With r²SCAN+D3(BJ), we obtain for In6As3Sb2P in P31m a mean atomic volume of 29.6 Å³ per atom.